First-principles data

PBEsol predicts that Ti2W3 (R-3m, no. 166) has a DOS within ~0.2 eV of E_F of 1.134 states/eV per atom.